Simulation summary

When Ti impurity in Pd2Si in P-62m, #189 (chemical potentials bounded by the elemental phases or spontaneous vacancy formation, competing compounds not considered) is calculated with optB86b-vdW on r²SCAN geometries (remark: the same calculation in r2SCAN missed its lab check), the activation energy for Pd-vacancy-mediated diffusion at equilibrium under Pd-rich conditions, referenced to the most stable site is 4.62 eV and the equilibrium activation energy for diffusion by the Pd vacancy mechanism, relative to its most stable site (Si-rich limit) is 1.99 eV.